formula	space group	case	theory	remark	result
β-Ga$_2$O$_3$	C2/m, No. 12	$\mathrm{Bi_{Ga}}$ center, octahedral Ga site, neutral, 1e20 defects/cm³	r2SCAN + T-matrix and Boltzmann transport	this method missed its lab check; the longest shear waves are probably too slow	mean phonon-defect scattering rate (1 THz) 3.6 ns⁻¹
ZnTe	F-43m	interstitial H, charge -1, no free-carrier scattering, 1e20 defects/cm³	HSE06 (partly with r2SCAN force constants) + T-matrix and Boltzmann transport	the same calculation in r2SCAN missed its lab check on dopants that give free carriers; the defect's scattering is probably a little low; rough, as an atom is too loosely held to be harmonic	mean phonon-defect scattering rate (0.5 THz) 1.7 ns⁻¹; mean phonon-defect scattering rate (1 THz) 18 ns⁻¹; mean phonon-defect scattering rate (1.5 THz) 51 ns⁻¹; mean phonon-defect scattering rate (2 THz) 59 ns⁻¹
ZnInGaO$_4$	R3m, No. 160	$\mathrm{Sn_{In}}$ center, ordered model, charge +1, no free-carrier scattering, 1e20 defects/cm³	PBEsol (partly with r2SCAN force constants) + T-matrix and Boltzmann transport	the same calculation in r2SCAN missed its lab check on dopants that give free carriers; the defect's scattering is probably a little low; the real, disordered material conducts heat much less well	mean phonon-defect scattering rate (1 THz) 0.051 ns⁻¹; mean phonon-defect scattering rate (1.5 THz) 0.22 ns⁻¹; mean phonon-defect scattering rate (2 THz) 0.59 ns⁻¹; mean phonon-defect scattering rate (3 THz) 19 ns⁻¹; mean phonon-defect scattering rate (4 THz) 17 ns⁻¹
wurtzite BeO	-	$\mathrm{B_{O}}$ center, charge -3, no free-carrier scattering, 1e20 defects/cm³	HSE06 (partly with r2SCAN force constants) + T-matrix and Boltzmann transport	the same calculation in r2SCAN missed its lab check on dopants that give free carriers; the defect's scattering is probably a little low	mean phonon-defect scattering rate (3 THz) 1.6 ns⁻¹; mean phonon-defect scattering rate (4 THz) 5.4 ns⁻¹; mean phonon-defect scattering rate (6 THz) 46 ns⁻¹; mean phonon-defect scattering rate (8 THz) 140 ns⁻¹; mean phonon-defect scattering rate (12 THz) 210 ns⁻¹; mean phonon-defect scattering rate (16 THz) 260 ns⁻¹